Calculated properties

Crystal & Symmetry & Method & Remark & Result \\
\hline
ordered ZrSi$_{0.75}$Ge$_{1.25}$ & Cm & r2SCAN & - & formation energy -0.6 eV/atom \\
CuMo$_{2}$B$_{2}$ & Immm & r2SCAN & - & phonon-limited resistivity at 300 K 17 μΩ cm \\
CdZn2S3 & Imm2 & vdW-DF3-opt2 & - & formation energy -0.8 eV/atom \\
Ge$_{4}$F$_{4}$I$_{3}$Br & Cm & LDA & doubtful: it includes the strain energy of another functional's geometry & formation energy -1.4 eV/atom \\